Computed values

Within r2SCAN+rVV10, a freestanding 10-cation-layer (010) slab cleaved from bulk C2/m β-Ga2O3 (3 oxygen per 69 Å² of each face exchanged for 2 fluorine apiece, indices for lattice parameters 12.2, 3.0 and 5.8 Å) (remark: not checked against measurements) is found to have a longitudinal surface stress along the 5.81 Å edge of the surface cell (negative if compressive) of -1.31 N/m, an in-plane surface stress normal to the 5.81 Å lattice vector (positive = tensile) of 0.86 N/m and a surface shear stress magnitude along the 5.81 Å cell vector of 0.87 N/m.

an unsupported (100) nanosheet of 6 cation layers taken from the θ polymorph of Al2O3 (C2/m) (2×1 slab supercell, top and bottom each binding 3 HF per 33 Å² cell, (hkl) in the 11.8 × 2.9 × 5.6 Å setting) was studied in r2SCAN+rVV10 (remark: not checked against measurements), where its longitudinal surface stress along the 5.81 Å edge of the surface cell (negative if compressive) equals -1.37 N/m, its in-plane surface stress normal to the 5.81 Å lattice vector (positive = tensile) equals 0.58 N/m and its surface shear stress magnitude along the 5.81 Å cell vector equals 0.00 N/m.